orthorhombic Ga2AlN3 (Imm2, no. 44), Ga-site vacancy by r2SCAN with HSE06 band edges => number of unpaired electrons (q = +3) 0.00, number of unpaired electrons (q = +1) 2, number of unpaired electrons (q = 0) 3, number of unpaired electrons (q = -1) 2, number of unpaired electrons (q = -2) 1, number of unpaired electrons (q = -3) 0.00
tetragonal La4Si2O7Se3 (I41/amd, no. 141), N on the Se site, site 4b at 0 0.25 0.38 by r2SCAN with HSE06 band edges (remark: further charges may be stable) => number of unpaired electrons (q = 0) 1, number of unpaired electrons (q = -1) 0.00
cubic Zn4P6N12S (I-43m, no. 217), N self-interstitial by r2SCAN with HSE06 band edges (remark: further charges may be stable) => number of unpaired electrons (q = +1) 2, number of unpaired electrons (q = 0) 1, number of unpaired electrons (q = -1) 0.00, number of unpaired electrons (q = -3) 0.00
Al2Se3 (Cc), Se on Al's site, site 4a at 0 0.07 0 by r2SCAN with HSE06 band edges (remark: further charges may be stable) => number of unpaired electrons (q = 0) 1, number of unpaired electrons (q = -1) 0.00, number of unpaired electrons (q = -3) 0.00
4H-SiC (P63mc), Cd on C's site, site 2b at 1/3 2/3 0.44 by r2SCAN with HSE06 band edges (remark: further charges may be stable) => number of unpaired electrons (q = +4) 0.00, number of unpaired electrons (q = +3) 1, number of unpaired electrons (q = -1) 1
rock-salt aluminum nitride, N self-interstitial by r2SCAN with HSE06 band edges => number of unpaired electrons (q = +2) 1, number of unpaired electrons (q = +1) 0.00, number of unpaired electrons (q = 0) 1, number of unpaired electrons (q = -1) 0.00
BaPd2S4 (P21/m), Br on S's site, site 2e at 0.8 0.25 0.51 by r2SCAN with HSE06 band edges => number of unpaired electrons (q = +1) 0.00, number of unpaired electrons (q = 0) 1, number of unpaired electrons (q = -1) 0.00
TlLaGeSe4 (Pbca), Mg on La's site by r2SCAN+rVV10 with HSE06 band edges => number of unpaired electrons (q = +1) 0.00, number of unpaired electrons (q = 0) 1, number of unpaired electrons (q = -1) 0.00
tetragonal zircon bismuth orthovanadate, Si on the vanadium site by r2SCAN with HSE06 band edges (remark: further charges may be stable) => number of unpaired electrons (q = 0) 1, number of unpaired electrons (q = -1) 0.00
rhombohedral ZnAlAsSe (R3m, no. 160), Si on the Al site by r2SCAN with HSE06 band edges (remark: further charges may be stable) => number of unpaired electrons (q = +1) 0.00, number of unpaired electrons (q = 0) 1
monoclinic La2ScAlO6 (P21/c, no. 14), La-site vacancy by r2SCAN with HSE06 band edges (remark: further charges may be stable) => number of unpaired electrons (q = +1) 0.00, number of unpaired electrons (q = -2) 1, number of unpaired electrons (q = -3) 0.00
monoclinic In7GaO12 (C2/c, no. 15), In-site vacancy, site 4a at 0 0 0 by r2SCAN with HSE06 band edges => number of unpaired electrons (q = -2) 1, number of unpaired electrons (q = -3) 0.00
tetragonal MgHgCd2Se4 (I-42m, no. 121), Cd-site vacancy by r2SCAN+rVV10 with HSE06 band edges (remark: further charges may be stable) => number of unpaired electrons (q = +2) 0.00, number of unpaired electrons (q = -1) 1, number of unpaired electrons (q = -2) 0.00
cassiterite (stannic oxide), Zn on the Sn site by r2SCAN with HSE06 band edges => number of unpaired electrons (q = +1) 1, number of unpaired electrons (q = 0) 0.00, number of unpaired electrons (q = -1) 1, number of unpaired electrons (q = -2) 0.00
tetragonal Ag2CdSiSe4 (I-42m, no. 121), Se-site vacancy by r2SCAN+rVV10 with HSE06 band edges => number of unpaired electrons (q = +2) 0.00, number of unpaired electrons (q = 0) 0.00, number of unpaired electrons (q = -1) 1
orthorhombic CuHg2AlTe4 (Pmn21, no. 31), Al-site vacancy by r2SCAN+rVV10 with HSE06 band edges (remark: further charges may be stable) => number of unpaired electrons (q = +1) 0.00, number of unpaired electrons (q = -2) 1, number of unpaired electrons (q = -3) 0.00
K4Er3ScO8 (R-3m), F on O's site, site 18h at 0.16 0.84 0.56 by r2SCAN with HSE06 band edges (remark: further charges may be stable) => number of unpaired electrons (q = +1) 0.00, number of unpaired electrons (q = 0) 1
orthorhombic diarsenic pentoxide, F on the O site, site 4a at 0.1 0.32 0.54 by r2SCAN with HSE06 band edges (remark: further charges may be stable) => number of unpaired electrons (q = +1) 0.00, number of unpaired electrons (q = 0) 1
tetragonal CuMg2InS4 (I-42m, no. 121), In-site vacancy by r2SCAN with HSE06 band edges (remark: further charges may be stable) => number of unpaired electrons (q = +2) 1, number of unpaired electrons (q = +1) 0.00, number of unpaired electrons (q = -1) 2, number of unpaired electrons (q = -2) 1, number of unpaired electrons (q = -3) 0.00
monoclinic PtTeSe4 (C2/m, no. 12), Sb on the Te site by r2SCAN+rVV10 with HSE06 band edges (remark: further charges may be stable) => number of unpaired electrons (q = +1) 0.00, number of unpaired electrons (q = 0) 1
Ga2S3 (Imm2), Sn on Ga's site by r2SCAN with HSE06 band edges => number of unpaired electrons (q = +1) 0.00, number of unpaired electrons (q = 0) 1, number of unpaired electrons (q = -1) 0.00
tetragonal KBi4F13 (I-4, no. 82), F self-interstitial by r2SCAN with HSE06 band edges => number of unpaired electrons (q = +1) 0.00, number of unpaired electrons (q = 0) 1, number of unpaired electrons (q = -1) 0.00
rhombohedral Ca2Pt3O8 (R-3m, no. 166), Cl on the O site, site 6c at 0 0 0.1 by r2SCAN with HSE06 band edges (remark: further charges may be stable) => number of unpaired electrons (q = +1) 0.00, number of unpaired electrons (q = 0) 1
monoclinic SrBi2O4 (C2/m, no. 12), Ni on the Bi site, site 4i at 0.42 0 0.73 by r2SCAN+rVV10 with HSE06 band edges (remark: further charges may be stable) => number of unpaired electrons (q = +1) 2, number of unpaired electrons (q = 0) 1, number of unpaired electrons (q = -1) 2, number of unpaired electrons (q = -2) 1